| formula | space group | theory | theoretical band gap [eV] |
|---|---|---|---|
| ScTaO4 | P-4m2 | GW (G0W0@PBE) | 3.83 |